r2SCAN run on silicon, Pt_Si, minimum-energy configuration at every charge state (remark: the spin is unsure) finished: P_min (q = -1, EF at VBM), lowest principal value of the elastic dipole tensor Pij (P > 0 for expansion) = -7.9 eV, elastic dipole tensor, middle principal component, q = -1, EF at VBM, positive if the defect expands the lattice = -2.0 eV, most positive principal value of the elastic dipole tensor for charge state -1, Fermi level pinned at the VBM (positive for an expansive defect) = 6.6 eV
r2SCAN+rVV10 run on diamond(111), with one H on each top C atom, band of the C-H stretch of CH bonded to three C (5 modes per cell) at the reacting site before the step C-H* + MoO2Cl2 → C-MoO2Cl* + HCl, 0.9 nm² cell finished: mean internuclear distance r of the bonds taking part in the stretch = 1.106 Å, k∥ (Cartesian, interatomic, along the bond) = 26.5 eV/Å²
r2SCAN+rVV10 run on AlN(10-10) surface with each top-layer Al capped by one NH2 and each top-layer N by one H, band of the wag of NH2 bonded to Al (mixed with the torsion of NH2 bonded to Al; 5 modes per cell) at the reacting site before the step N-H* + MoO2Cl2 → N-MoO2Cl* + HCl, computational cell 0.9 nm² in area (remark: less sure, as it couples to atoms that were held) finished: intensity-weighted mean harmonic frequency = 629 cm^-1, harmonic vibrational frequency upon H-to-D isotopic substitution = 476 cm^-1
r2SCAN ΔSCF on r2SCAN+rVV10 geometries run on amorphous Al2O3 with 7.2 OH groups/nm², Ti atom (bonded to 4 I, and to 2 O of the surface) of intact adsorbed TiI4, θ = 0.90 nm⁻² (remark: its lab check passed, but had no case like this; one small patch, and a learned potential made the glass; the surface is metastable, as it has a lower form; partly dissociated, with a bond stretched by over 18%; its calibration, in a metal, may not carry over; a bond of the surface opens; less sure for a transition metal in a compound) finished: Ti 2p3/2 binding energy (referenced to the vacuum level of the adsorbate-free surface, calibrated to one measured line) = 462.05 eV
CCSD(T)//ωB97X-D3(BJ) run on gas-phase dissociative electron attachment e⁻ + AlMe2(AsH3) → AlMe(AsH3)⁻ + CH3 (remark: not checked against measurements) finished: thermochemical threshold Eth(0 K) = 1.95 eV
rev-vdW-DF2 run on cyclic fragment cyclo[CH(SiCl)CHCHCHCH] on the Si-terminated IrSi(011) slab (cell axes b < a < c) finished: Bader charge on the adsorbate (net) = -0.01 e, adsorption-induced work function change at a coverage of one adsorbate per 1.57 nm² = -0.41 eV, harmonic ν_max of the adsorbate = 3092 cm^-1
optB88-vdW//r2SCAN+rVV10 run on amorphous SiO2 with 4.1 OH per nm², reaction O-H* + Ru(tmm)(CO)3 → O-Ru(CO)3(tmm·H)* (Ru(tmm)(CO)3 = tricarbonyl(trimethylenemethane)ruthenium) at a full inhibitor layer of pivalic acid (bound by tBuCOOH + OH* → C5H9O2* + H2O; 2.8 per nm²), less one molecule per cell,, 1.45 nm² cell (remark: not checked against measurements; an unconfirmed saddle; one patch of a glass that a learned potential made; the slab has a lower form) finished: transition-state energy relative to the separated reactants = 0.68 eV, activation barrier from the adsorbed state = 1.65 eV, inhibitor-induced shift in transition-state energy (inhibited minus uninhibited surface, each at its best site) = 0.78 eV
LAK with a full core hole on r2SCAN geometries run on amorphous InGaZnO4 (cooled at 3 K/ps), O atom (neighbours Zn at 1.89 Å (which has 4 O), In at 2.04 Å (6 O), In at 2.04 Å (5 O)), defect-free, quenched sample 1, 1 eV broadening, energy scale calibrated to ZnO's measured peak (remark: such values missed their lab check; a learned potential made the glass) finished: oxygen K-edge absorption peak energy (5th of 5 peaks) = 546.8 eV
PBEsol run on wurtzite GaN with Mg on 12.5% of the cation sites and Si on 12.5% of the cation sites, stress-free, one quasi-random Ga36Mg6Si6N48 cell, single domain (remark: the same calculation in r2SCAN+rVV10 missed its lab check) finished: piezoelectric modulus d33 = 3.4 pm/V, piezoelectric modulus d31 = -1.7 pm/V, piezoelectric modulus d15 = -3.5 pm/V, d33,f with in-plane substrate clamping, along c = 2.48 pm/V
HSE06 on r2SCAN geometries run on amorphous phase of In-Ga-Zn-O with 1:3:6 cation stoichiometry, O atom (bonded to 1 Ga and 3 Zn at 1.92 to 2.05 Å), quenched, defect-free, sample ID 1 (remark: such values missed their lab check; a learned potential made the glass; the sign means little, as η is near 1) finished: ¹⁷O quadrupole coupling C_Q (eQV_zz/h) = -1.70 MHz
DLPNO-CCSD(T)/CBS//B3LYP-D4 plus ωB97M-V/SMD solvation with no outer waters run on [WO3(O2)]²⁻(aq) + H2O2(aq) ⇌ [WO(O2)2(OH)2]²⁻(aq), ligand, in any protonation state: peroxide (remark: not checked against measurements, and ωB97M-V/SMD's mean absolute error on binding constants is 8.1 log units) finished: common logarithm of the reaction equilibrium constant at 25 °C = 2.1
r2SCAN+rVV10 run on clean NiAl(110), surface Al atom (bonded to 6 Ni and 3 Al, and to F and S of the adsorbate; 0.1 Å above the adsorbate-free surface's top heavy atom) beside reacted SF4 (split into S (on Al and Ni), 2 × F (on Al and Ni) and 2 × F (on Al)), θ = 1.08 nm⁻² (remark: other products may be lower) finished: d_min(Al–Ni) = 2.47 Å, longest Al–Ni bond = 2.67 Å, Al-Al bond length (min) = 2.86 Å, d_max(Al–Al) = 2.98 Å, Al–F bond length to the adsorbate = 1.73 Å, Al–S bond length to the adsorbate = 2.42 Å
r2SCAN on HSE06 geometries run on 4H-silicon carbide, (C_i–O_i) defect complex, 4H polytype, charge -1, spin 1/2, about Cs symmetry, nucleus: Si with 4 C at 1.83 to 1.89 Å, 2.61 Å from the atom with the most spin, mean of 2 alike (remark: the isotropic part lacks core polarization) finished: isotropic HFCC of ²⁹Si = -107 MHz, silicon-29 dipolar hyperfine coupling constant (A∥ − A_iso)/2 = -7.38 MHz
transition-state theory on optB88-vdW//r2SCAN+rVV10 run on amorphous Si3N4 with 4.3 NH2 and 4.3 NH per 100 Å² of surface, (cyclopentadienyl)tris(dimethylamido)hafnium adsorbed on a full inhibitor layer of pivalic acid (bound by tBuCOOH + NH2* → C5H9O2* + NH3; 3.4 per nm²), 1.16 nm² of surface per supercell (remark: not checked against measurements; one patch of a glass that a learned potential made; the slab has a lower form; with estimated vibrations) finished: Ea(molecular desorption, 250 °C) in the Arrhenius rate law = 0.88 eV, log10 of the molecular desorption rate constant in s⁻¹ at 150 °C = 8.6, log10 of the molecular desorption rate constant in s⁻¹ at 250 °C = 10.6, log10 of the molecular desorption rate constant in s⁻¹ at 350 °C = 12.0
optB88-vdW//r2SCAN+rVV10 run on clean (0001) surface of ruthenium, reaction MoCl5 → MoCl4* + Cl* at a full inhibitor layer of acetylacetone (enol) (bound by Hacac → C5H7O2* + ½ H2; 2.5 per nm²), 1.57 nm² of surface per supercell (remark: not checked against measurements; from a constrained structure, not a true saddle; its electronic state is in doubt; the inhibitors move aside, over an unknown barrier; the top may be a constrained point on the way into the layer) finished: transition-state energy relative to the separated reactants = -1.05 eV, inhibitor-induced shift in transition-state energy (inhibited minus uninhibited surface, each at its best site) = 3.90 eV
rev-vdW-DF2 run on Ir(cyclo[CCHCHCHCH])(cod) adsorbed on Ir(111), cod: 1,5-cyclooctadiene finished: nearest-neighbor distance from adsorbate Ir to surface Ir = 2.55 Å, smallest bond length between C of the adsorbate and Ir of the surface = 2.12 Å, length of the longest Ir-C bond within the adsorbed species = 2.24 Å, d_max(C-C) within the adsorbate = 1.54 Å
B3LYP-D4/C-PCM with no outer waters run on aqueous species TeO(H3SiO4)(OH)4⁻, octahedral, singlet, ligand bound by 1 O, protonated at O ×3; ligand, in any protonation state: silicate finished: interatomic distance from Te to the ligand's O donor atom = 2.013 Å, bond distance between tellurium and the oxo oxygen = 1.861 Å, shortest bond distance r(Te–OH) = 1.987 Å, longest Te–OH bond = 1.999 Å
r2SCAN-D4//ωB97X-D3(BJ) run on gas-phase dipolar dissociation e⁻ + Mo(O2CH) → Mo⁺ + O2CH⁻ + e⁻ (remark: not checked against measurements) finished: thermochemical threshold Eth(0 K) = 7.67 eV
r2SCAN-D4//ωB97X-D3(BJ) run on the gas-phase dissociative ionization e⁻ + GaOI → GaI + O⁺ + 2 e⁻ (remark: not checked against measurements) finished: thermochemical threshold Eth(0 K) = 17.11 eV
RPBE//rev-vdW-DF2 run on CH2CH(ads) → C2H2(ads) + H(ads) on Al-terminated RuAl(100) (remark: not checked against measurements) finished: reaction energy E_rxn, non-interacting separate adsorbates = 0.41 eV
PBE0-D3(BJ) on r2SCAN+rVV10 geometries run on amorphous SiOCN with 11 at.% H (Si40O40N18C10H14 model), one HCl molecule, most favorable site in one cell, center to nearest glass atom 2.78 Å before insertion, shortest contact after insertion 1.80 Å for H–O (remark: not checked against measurements; the glass is a bond-switching model; for the intact gas, which may also react with the glass) finished: energy of solution from the gas phase (negative if energetically favourable) = -0.50 eV
ωB97X-D3(BJ) run on gas-phase reaction TiCl4 + C6H5OH → Ti(OC6H5)Cl3 + HCl, second reactant: a molecular model of a phenolic hydroxyl; surface modeled: an oxidised carbon mask, or a resist finished: ΔS_rxn at 298 K and 1 bar = 4.6 J/(mol K), ZPE correction to ΔH_rxn = -12.3 kJ/mol
r2SCAN run on hexagonal wurtzite AlN with a cation-site Be fraction of 8.33% and an anion-site O fraction of 8.33%, stress-free, Al44Be4N44O4 SQS supercell, one configuration (remark: the same calculation in r2SCAN+rVV10 missed its lab check) finished: thickness coupling coefficient kt² = 7.3 %
PBE0-D3(BJ)//ωB97X-D3(BJ) run on gaseous CHFCl2, name: dichlorofluoromethane (remark: not checked against measurements) finished: adiabatic EA (anion relaxes to weakly associated fragments) = 0.77 eV
r2SCAN+rVV10 run on TiN(111), with a full layer of O in the places of the next N, and H on one O in three, carrying the product of O-H* + RuO4 → O* and (RuO4·H)*, H2 adsorbed, 0.93 nm² of surface per supercell (remark: a structure isn't fully relaxed; includes a rearrangement of the surface; the adsorbed molecule has a nearly broken bond; the reference surface relaxed to a lower form) finished: dipole moment change per cell upon adsorption (positive end outward = positive) = 0.43 e Å, ΔΦ = -0.85 eV, zero-point energy (ZPE) contribution to the adsorption energy = 0.17 eV, adsorption entropy from harmonic vibrational frequencies at 250 °C and 1 bar = -129 J/(mol K)
rev-vdW-DF2 run on TiI adsorbed on the (110) facet of Al3Ti with Al as the terminating layer (remark: this method missed its lab check) finished: formation energy, ΔE_form, using solid Ti, HI gas and H2 gas as references = -1.54 eV
RPBE//r2SCAN+rVV10 run on otherwise clean (11-20)-oriented GaN surface, reaction NH3(g) + H* → NH2* + H2(g) (exchange with a surface group; the molecule's H atom bonds to the surface group's H atom, and the rest of the molecule stays on the surface) at a surface Ga atom, slab model with a 1.14 nm² lateral cell (remark: not checked against measurements; a higher saddle may lie on the way; the barrier may be largely the molecule's release from another site; the saddle covers only a later part of the step) finished: activation energy from the adsorbed state = 1.58 eV, transition-state energy relative to the separated reactants = 0.36 eV, energy barrier of the reverse surface reaction, from adsorbed products = 0.06 eV, overall barrier height, largest energy difference between any state and a later, higher one, counting desorption = 1.58 eV
r2SCAN+rVV10//rev-vdW-DF2 run on gaseous Bi2I6 in the saturated vapor over solid BiI3, layered structure, space group R-3, 2 formula units per primitive cell (remark: the same calculation in rev-vdW-DF2 missed its lab check on differences between like compounds; melting and decomposition are ignored) finished: mole fraction at T(P_vap = 1 Torr) = 1.5e-05
harmonic transition-state theory on r2SCAN+rVV10//rev-vdW-DF2 run on *Mo(N(CH3)2)4 → *Mo(CH3NCH2)(N(CH3)2)3 + *H over B/Mo(110) (B precoverage 24.0 atoms/nm²), slab area 1.75 × 10⁻¹⁴ cm² per cell (remark: the same calculation in rev-vdW-DF2 missed its lab check on clean surfaces' barriers; the search may have missed a lower arrangement of the layer) finished: lg(k_fwd/s⁻¹) at 200 °C = 4.5, lg(k_fwd/s⁻¹) at 300 °C = 6.1, lg(k_fwd/s⁻¹) at 400 °C = 7.1, log10(k_rev/s⁻¹) at 300 °C, per site at unit coverages = -2.8, log10 of the fraction of gas-phase collisions with the surface that lead to reaction at 300 °C = 0.0
DD-RSH-CAM run on 1T-hafnium disulfide, P_i (remark: the guest may have taken a host atom's site) finished: shortest P–S bond length, q = +3 = 2.13 Å
r2SCAN+rVV10 on rev-vdW-DF2 geometries run on clean monoclinic HfO2(-111), ordered monolayer of the thiol C2H6S (R-SH → RS* + H*, R = ethyl, H* on a surface anion), surface density 4.58 molecules per nm², 2 in each cell (remark: not checked against measurements; protons moved, so the layer isn't quite the equation's product) finished: grafting energy per molecule from the vapour onto the ungrafted surface (favourable when negative) = -1.45 eV
PBEsol ΔSCF on r2SCAN+rVV10 geometries run on pristine cobalt (0001) substrate, F atom (bonded to 3 Co of the surface; one of 2 alike) of reacted XeF2 (split into Xe (with no bond to the surface) and 2 × F (on Co)), θ = 1.19 nm⁻² (remark: its lab check passed, but had no case like this; other products may be lower) finished: F 1s core-level binding energy relative to EF (calibrated against one experimental peak) = 683.86 eV